{"compound": "Be3TaB2", "space_group": "P6/mmm", "method": "PBE", "heat of formation [eV/atom]": -0.1}
{"compound": "La2O2(CN2)", "space_group": "P-3m1", "method": "PBE", "heat of formation [eV/atom]": -2.1}
{"compound": "BeHgF4", "space_group": "I41/amd", "method": "r2SCAN+rVV10", "heat of formation [eV/atom]": -2.6}
{"compound": "Fe3Ta", "space_group": "Fm-3m", "method": "r2SCAN", "heat of formation [eV/atom]": 0.0}
{"compound": "LiIrH8", "space_group": "I-4", "method": "r2SCAN", "heat of formation [eV/atom]": -0.1}
{"compound": "Ir2KGe2", "space_group": "I4/mmm", "method": "PBEsol", "heat of formation [eV/atom]": -0.3}
{"compound": "RuMgBr4", "space_group": "Fdd2", "method": "r2SCAN+rVV10", "heat of formation [eV/atom]": -0.9}
{"compound": "In2Cs3Cl9", "space_group": "R-3c", "method": "r2SCAN+rVV10", "heat of formation [eV/atom]": -1.9}
{"compound": "rhodochrosite (MnCO3)", "space_group": "R-3c", "method": "r2SCAN+U", "heat of formation [eV/atom]": -1.9, "observed": "formation enthalpy -894 kJ/mol (trigonal, 298 K)"}
{"compound": "C2H6O2Se", "space_group": "P-1", "method": "r2SCAN+D4", "heat of formation [eV/atom]": -0.3}
{"compound": "KFe3O4", "space_group": "I-42d", "method": "r2SCAN+U", "heat of formation [eV/atom]": -1.5}
{"compound": "MoFeRa2O6", "space_group": "Fm-3m", "method": "r2SCAN", "heat of formation [eV/atom]": -2.5}